Simulation summary

Calculations on monoclinic KHgO (C2/m) with DFT-PBEsol (remark: doubtful) yield a static dielectric constant ε$_{0}$ of 14.8.